When the reaction Ru(EtCp)(dmpd)* → Ru(CH3C(CH)CHC(CH2)CH3)(EtCp)* + H* on Ru(0001) (dmpd: 2,4-dimethylpentadienyl) is calculated with r²SCAN+rVV10//rev-vdW-DF2 (remark: the same calculation in rev-vdW-DF2 missed its lab check; an adsorbed state has a lower form, perhaps behind a barrier), the activation barrier relative to the adsorbed reactant is 0.36 eV.
We ran RPBE//rev-vdW-DF2 on the reaction Mo(CH3C(CH2)(CH3)N)((CH3)3CN)(N(CH3)2)2* → Mo((CH3)3CN)(N(CH3)2)2* + CH3C(CH2)(CH3)N* on Mo(321) and found that its activation barrier relative to the adsorbed reactant is 0.83 eV.